First-principles data

Crystal	System	Method	Remark	Result
amorphous SiO2 with 4.1 OH per nm²	Mo(C6H6)2 adsorbed on a full inhibitor layer of acetic acid (bound by AcOH + OH* → C2H3O2* + H2O; 3.4 per nm²), 1.45 nm² cell	HSE06-D3(BJ)//r2SCAN+rVV10	not checked against measurements; a structure isn't fully relaxed; one patch of a glass that a learned potential made; the slab has a lower form	energy of molecular adsorption, with negative values meaning bound -0.75 eV
intermediate for Al-O bond breaking in aqueous HF etching of Al2O3 (cluster model Al(OH)F(H2O)-OAl(OH)2(H2O))	3 further explicit waters, etchant at 1 mol/L, a path on which the metal first binds the new group; at this point: with the bond whole and a new group other than water on the metal	B3LYP-D4/C-PCM	-	aluminum–oxygen separation along the bond to the leaving group 1.914 Å
gaseous ZnH(OH)	name: hydrido(hydroxo)zinc	CCSD(T)//ωB97X-D3(BJ)	not checked against measurements; the ion is at best metastable	adiabatic electron affinity (AEA) -0.18 eV; anion VDE 0.53 eV
dissociation of adsorbed SiHCl3 into adsorbed SiCl3 and an adsorbed H atom on Si-terminated MnP-type RhSi(011) (axes b < a < c)	-	harmonic transition-state theory on RPBE//rev-vdW-DF2	the reactant is unbound in this method, so this means little	log₁₀ of the forward rate constant kf (s⁻¹) at 200 °C 10.7; log₁₀ of the forward rate constant kf (s⁻¹) at 300 °C 10.9; log₁₀ of the forward rate constant kf (s⁻¹) at 400 °C 11.1
S replacing Si at the (131) twin boundary in C54-phase TiSi2	boundary solute density of one atom per 0.73 nm², a, b and c assigned from shortest to longest axis	DFT-r2SCAN	not checked against measurements	change in Griffith work of interfacial separation per solute atom (Rice-Wang, negative if embrittling), solute kept at the site where cleavage finds it -1.10 eV; ΔW_sep per unit area, no solute redistribution after cleavage -0.24 J m⁻²; surface segregation energy from a substitutional site in bulk TiSi2, solute left at its as-cleaved site (negative if bound) -1.36 eV
amorphous Al2O3 with 7.2 OH groups/nm²	surface Al atom (bonded to 5 O, and to F of the adsorbate; 1.9 Å below the adsorbate-free surface's top heavy atom) beside intact adsorbed TiF4, θ = 0.90 nm⁻²	PBEsol ΔSCF on r2SCAN+rVV10 geometries	its lab check passed, but had no case like this; one small patch, and a learned potential made the glass; the surface is metastable, as it has a lower form; partly dissociated, with a bond stretched by over 18%; its calibration, in a metal, may not carry over; a bond of the surface opens	Al 2p3/2 XPS peak position on a binding-energy scale zeroed at the adsorbate-free surface's vacuum level and calibrated with one measured line 79.42 eV
interstitial H at the interface between SiO2 and Si0.5Ge0.5(001) strained to the Si lattice	1.8 Å from interface 1 in a-SiO2, bonded to 1 Si for q = +1 and to 1 Si for q = -1	HISS	one site in one model; one charge is only metastable; the same calculation in HSE06 missed its lab check	energy of the +1/0 transition level relative to the valence-band edge of Si0.5Ge0.5 -0.17 eV
interstitial Ga in OSG (SiCOH) (a quarter of bridging linkages CH2)	total charge +2, EF halfway between the band edges, sample mean over cells with the metal at each cell's lowest-energy site	r2SCAN+rVV10 on r2SCAN geometries	not checked against measurements; the glass is a bond-switching model	E_sol vs. bulk Ga 5.04 eV; solution energy (atomic Ga reference) 2.01 eV